Computed values

Compound & System & Theory & Remark & Interfacial Hf–Ru contact density (Hf in the film, Ru in the electrode) [per nm²] & Shortest contact distance between film Hf and electrode Ru atoms [Å] & Mean separation of film Hf and electrode Ru atoms in contact across the interface [Å] & Interfacial Hf–Al contact density (Hf in the film, Al in the electrode) [per nm²] & Shortest contact distance between film Hf and electrode Al atoms [Å] & Mean separation of film Hf and electrode Al atoms in contact across the interface [Å] \\
\hline
short-circuited RuAl(110)/HfO$_2$(001)/RuAl(110) capacitor with a ferroelectric Pca2_1 film & 8 cation planes thick, CsCl-type RuAl strained to fit the film, abrupt single-domain model, polarization counted from cubic fluorite, at the interface that the polarization points toward & r2SCAN+rVV10 & not checked against measurements & 16.6 & 2.63 & 3.09 & 14.0 & 2.82 & 3.11 \\